Calculated properties

gaseous Al(NMe2), name: (dimethylamido)aluminium
functional: binary-encounter-Bethe (BEB) theory on Hartree-Fock orbitals with an ωB97M-V threshold
remark: this method missed its lab check
maximum total ionisation cross section by electron impact: 11.3 Å²

gaseous InH2(SiMe3), name: dihydrido(trimethylsilyl)indium
functional: binary-encounter-Bethe (BEB) theory on Hartree-Fock orbitals with an ωB97M-V threshold
remark: this method missed its lab check
maximum total ionisation cross section by electron impact: 17.0 Å²

gaseous ZnCl2(OMe2), name: dichloro(dimethyl ether)zinc
functional: binary-encounter-Bethe (BEB) theory on Hartree-Fock orbitals with an ωB97M-V threshold
remark: this method missed its lab check
maximum total ionisation cross section by electron impact: 15.7 Å²

gaseous POI2, name: diiodooxophosphorus
functional: binary-encounter-Bethe (BEB) theory on G0W0 levels//ωB97X-D3(BJ)
remark: this method missed its lab check
maximum total ionisation cross section by electron impact: 15.1 Å²

gaseous AlPhCl2, name: dichloro(phenyl)aluminium
functional: binary-encounter-Bethe (BEB) theory on Hartree-Fock orbitals with an ωB97M-V threshold
remark: this method missed its lab check
maximum total ionisation cross section by electron impact: 20.6 Å²

gaseous SeCl(OMe), name: chloro(methoxo)selenium
functional: binary-encounter-Bethe (BEB) theory on G0W0 levels//ωB97X-D3(BJ)
remark: this method missed its lab check
maximum total ionisation cross section by electron impact: 12.2 Å²

gaseous SnH2Me2, name: dihydridodimethyltin
functional: binary-encounter-Bethe (BEB) theory on G0W0 levels//ωB97X-D3(BJ)
remark: this method missed its lab check
maximum total ionisation cross section by electron impact: 11.5 Å²